DFT results

D03 Fe3Co (Fm-3m), (110) surface; RPBE; RPBE adsorption energy of COOH -0.93 eV; RPBE adsorption energy of HCOO -1.39 eV; RPBE adsorption energy difference (COOH minus HCOO) 0.461 eV
zinc-blende HgTe, (110) facet, slab: large; RPBE (remark: relaxed again to a volume 11% larger than its try's); RPBE adsorption energy of COOH 0.79 eV; RPBE adsorption energy of HCOO 0.82 eV; RPBE adsorption energy difference (COOH minus HCOO) -0.033 eV
Ag23Cu17 (P1, #1); RPBE (remark: −0.15 eV on another face); RPBE adsorption energy of COOH -0.42 eV
Fe4ZrSi2 (Pnnm, #58), (110) facet; RPBE; RPBE adsorption energy of COOH -0.34 eV; RPBE adsorption energy of HCOO -3.05 eV; RPBE adsorption energy difference (COOH minus HCOO) 2.705 eV
AgSn2As3 (Cc), (010) surface; RPBE (remark: relaxed again to a volume 9% larger than its try's); RPBE adsorption energy of COOH -0.29 eV; RPBE adsorption energy of HCOO -0.73 eV; RPBE adsorption energy difference (COOH minus HCOO) 0.449 eV
tetrataenite (NiFe), (101) facet; RPBE; RPBE adsorption energy of COOH -0.77 eV; RPBE adsorption energy of HCOO -1.25 eV; RPBE adsorption energy difference (COOH minus HCOO) 0.48 eV
CoRe3 (P63/mmc, #194), (0001) facet; RPBE; RPBE adsorption energy of COOH -1.20 eV; RPBE adsorption energy of HCOO -1.63 eV; RPBE adsorption energy difference (COOH minus HCOO) 0.429 eV
SnCd2Y (P4/mmm, #123), (001) facet, slab: large; RPBE; RPBE adsorption energy of COOH -1.02 eV; RPBE adsorption energy of HCOO -2.82 eV; RPBE adsorption energy difference (COOH minus HCOO) 1.806 eV
Co2Fe (I4/mmm, #139), (110) facet, slab: large; RPBE; RPBE adsorption energy of COOH -0.78 eV; RPBE adsorption energy of HCOO -1.23 eV; RPBE adsorption energy difference (COOH minus HCOO) 0.452 eV
Ga6Fe6Ho (Immm, #71), (010) facet; RPBE; RPBE adsorption energy of COOH -0.61 eV; RPBE adsorption energy of HCOO -2.38 eV; RPBE adsorption energy difference (COOH minus HCOO) 1.770 eV
Sn5Cu3Sr2 (Ibam, #72), (101) facet; RPBE; RPBE adsorption energy of COOH -0.76 eV; RPBE adsorption energy of HCOO -1.59 eV; RPBE adsorption energy difference (COOH minus HCOO) 0.838 eV
Ni2SbTe2 (P63/mmc, #194), (0001) facet; RPBE; RPBE adsorption energy of COOH 0.86 eV; RPBE adsorption energy of HCOO 0.66 eV; RPBE adsorption energy difference (COOH minus HCOO) 0.201 eV